| formula | space group | observed | method | remark | theoretical band gap [eV] |
|---|---|---|---|---|---|
| Ra3SiO5 | P-43m | - | HSE06 hybrid DFT | - | 3.66 |
| calcium silver nitride CaAgN | No. 139 | - | r2SCAN+rVV10 | - | 0.00 |
| magnesium hexafluorosilicate | No. 149 | - | DD-r2SCANH | - | 14.74 |
| graphite (carbon) | No. 194 | band gap 0.0 eV (graphite, 0 K) | r2SCAN+rVV10 | - | 0.00 |
| Li3MoO4(OH) | No. 160 | - | r2SCAN+rVV10 | - | 4.08 |
| Lu2Ti2O5Se2 | No. 65 | - | r2SCAN meta-GGA | - | 0.67 |
| calcium carbonate | No. 160 | - | r2SCAN meta-GGA | - | 4.89 |
| ordered Ba0.5Sr0.5F2 | No. 99 | - | r2SCAN+rVV10 | - | 7.07 |
| cesium niobium bromide CsNbBr3 | No. 194 | - | r2SCAN meta-GGA | - | 1.48 |
| lead hafnium fluoride PbHfF7 | No. 6 | - | HSE06 hybrid DFT | - | 2.15 |
| intermetallic Hf8Pd11 | No. 123 | - | r2SCAN meta-GGA | - | 0.00 |
| Ag2PdBr6 | C2 | - | HSE06 hybrid DFT | - | 0.62 |
| intermetallic Tm4Ag9In3 | No. 221 | - | GGA-PBE | 4f levels left out | 0.00 |
| sodium copper iron sulfide NaCuFe2S4 | No. 8 | - | r2SCAN+rVV10 | - | 0.82 |
| LiRhGe | P4/nmm | - | GGA-PBE | - | 0.00 |
| Na2LiBe2F7 | P-421m | - | HSE06 hybrid DFT | - | 9.30 |
| potassium manganese oxide KMnO2 | No. 12 | - | r2SCAN+U+rVV10 | - | 2.10 |
| skutterudite iridium triantimonide | - | - | HSE06 hybrid DFT | - | 0.68 |
| Bi2MnO6 | P42/mnm | - | r2SCAN+U | - | 0.00 |
| intermetallic KInSn2 | No. 19 | - | r2SCAN meta-GGA | - | 0.51 |
| Cs2AuO2I | No. 11 | - | HSE06 hybrid DFT | - | 3.44 |
| pyrite-type iron ditelluride | - | FeTe2 (Pnnm): band gap 0.92 eV (thermal gap) | GGA-PBE | - | 0.00 |
| CaBi2SeS3 | No. 160 | - | DD-r2SCANH with spin-orbit coupling | - | 0.90 |
| Na2Li3B5O10 | No. 14 | - | HSE06 hybrid DFT | - | 6.91 |